Calculated properties

With r2SCAN+rVV10//rev-vdW-DF2, we obtain for the reaction MoF5* + Si(CH3)3* → MoF4* + SiF(CH3)3* on Mo(110) (remark: this method puts whole depositions too far uphill) a reaction energy (each species adsorbed separately) of 0.08 eV. With r2SCAN+rVV10//rev-vdW-DF2, we obtain for the reaction CNH* → NH* + C* on Ru(0001) (remark: not checked against measurements) a reaction energy (each species adsorbed separately) of -1.12 eV.